Compound & Method & Remark & Result \\
\hline
amorphous La77Zr23 oxide & r2SCAN+rVV10 & a learned potential made the glass & density 6.028 g/cm³; Young's modulus 82.4 GPa; mean coordination of the cations 6.41; mean bond length 2.391 Å; formation energy -3.69 eV/atom \\
amorphous Ti76Hf24 oxide & r2SCAN with HSE06's shift & a learned potential made the glass & theoretical Tauc gap 4.11 eV; refractive index at 633 nm 2.340 \\
amorphous Nb56Ta34Si10 oxide & DFT (r2SCAN) & a learned potential made the glass & static dielectric constant 19.8 \\
amorphous Y$_{0.47}$Zr$_{0.36}$Hf$_{0.17}$O$_{1.765}$ & DFT (r2SCAN) & a learned potential made the glass & static dielectric constant 20.6 \\
amorphous Hf$_{0.78}$Ba$_{0.22}$O$_{1.78}$ & DFT (r2SCAN) & a learned potential made the glass & static dielectric constant 17.1 \\
amorphous Fe76B17Nb7 & DFT (r2SCAN) & a learned potential made the glass & density 7.522 g/cm³; mean coordination 12.3; mean bond length 2.527 Å; formation energy 0.0419 eV/atom \\
amorphous Si-H-C (27 at.% H and 13 at.% C, balance Si, ρ = 1.908 g/cm³) & DFT (r2SCAN) & a learned potential made the glass & static dielectric constant 11.6 \\
amorphous SiBH (atomic ratio Si:B:H = 20:60:20, ρ = 2.270 g/cm³) & r2SCAN+rVV10 & a learned potential made the glass & Young's modulus 184 GPa; mean coordination 5.47; mean bond length 1.880 Å; formation energy 0.187 eV/atom; pressure 4.5 GPa \\